DFT results

CoHgS₂ [#194] by DFT (r2SCAN) → atomic volume 18.4 Å^3/atom
Cu₄Co₅ [#139] by DFT (PBEsol) → density of states N(E) averaged over approximately E_F ± 0.2 eV 1.054 states/eV per atom, spin polarization around the Fermi energy -69.96 %, largest atomic spin magnetic moment 1.622 Bohr magnetons
Sr2InAg4Ga3 [P-4m2] by optB86b-vdW → atomic volume 22.5 Å^3/atom
Ni₄RuTa [#216] by DFT-LDA → density of states N(E) averaged over approximately E_F ± 0.2 eV 1.191 states/eV per atom, spin polarization around the Fermi energy -2.32 %, largest atomic spin magnetic moment 0.257 Bohr magnetons
Co₅Rh₃ [#119] by DFT (PBEsol) → formation energy from the elements 0.07 eV/atom
TiSnBr₆ [#12], using the SnZrBr₆ cell parameters by r²SCAN+D3(BJ) → modulus of rigidity (Hill average) 8.29 GPa, aggregate Young's modulus Y (VRH) 20.24 GPa, Poisson's ratio ν_H in the Hill approximation 0.221
Au₂MnCa [#225] by WC → atomic volume 19.2 Å^3/atom
PtRh₅Fe₂ [#139] by TPSS (remark: doubtful: it includes the strain energy of another functional's geometry) → formation energy from the elements -0.08 eV/atom